Simulation summary

Calculations on Ag24SeS7F8 (R3) with r2SCAN meta-GGA yield a formation energy of -0.56 eV/atom.
Calculations on LuHf20Ag3Sn12 (P-31m) (no spin) with r2SCAN meta-GGA yield a formation energy of -0.33 eV/atom.
With r2SCAN meta-GGA, we obtain for La2Ru2Sn (P4/mbm) a formation energy of -0.39 eV/atom.
Calculations on m-Li2ZrO3 with r2SCAN0 yield a formation energy of -3.01 eV/atom. Experiment gives it a formation enthalpy of -1760.2 kJ/mol, or -3.0405 eV/atom (298.15 K).
Calculations on NbMo (Cmmm) with r2SCAN meta-GGA yield a formation energy of -0.08 eV/atom.
Calculations on Ca2MgO3 (P-3m1) with r2SCAN meta-GGA yield a formation energy of -3.06 eV/atom.
Calculations on Ag16Cu8AsP7S32 (I-4) with r2SCANh yield a formation energy of -0.32 eV/atom.
Calculations on KFeP (P4/nmm) with r2SCAN+rVV10 yield a formation energy of -0.43 eV/atom.
Calculations on Mg2GaPN4 (Pc) with r2SCAN meta-GGA yield a formation energy of -1.01 eV/atom.
With r2SCAN+rVV10, we obtain for K2Pb3(CO3)3F2 (P6_3/mmc) a formation energy of -1.86 eV/atom.
Calculations on RbTlZrSe3 (P2_1/m) with r2SCAN+rVV10 yield a formation energy of -1.32 eV/atom.
With r2SCAN+U, we obtain for Ti2O3 (C2/c) a formation energy of -3.13 eV/atom. Measurements on Ti2O3 (R-3c) find a formation enthalpy of -367 kcal/mol, or -3.18 eV/atom (298 K).
With r2SCAN+rVV10, we obtain for Sr8Sb5Cl (I-4) a formation energy of -1.45 eV/atom.
Calculations on Cs4ZrTe4 (C2/c) with r2SCAN+rVV10 yield a formation energy of -1.29 eV/atom.
Calculations on Zn2SnGeN4 (Pc) with r2SCAN meta-GGA yield a formation energy of -0.21 eV/atom.
Calculations on AcMnO3 (Pm-3m) with r2SCAN meta-GGA yield a formation energy of -3.02 eV/atom.